Simulation summary

According to DFT-PBEsol, a neutral Au vacancy defect in YAuSn (space group P6₃mc, hexagonal) (36 atoms per supercell) has a density of states within about 0.4 eV of the Fermi level of 0.204 states/eV per atom.